Computed values

At the r²SCAN level, O vacancy decorated with 2 F atoms near the amorphous Al2O3/amorphous InGaZnO4 interface (2.5 Å into the amorphous InGaZnO4 from interface 2) (remark: one site in one model; includes a wider rearrangement of the stack; not checked against measurements) shows a BE (positive if bound) vs. 2 separate interstitial F 6.3 Å into a-InGaZnO4, E_F set at the a-InGaZnO4 CBM of 2.00 eV.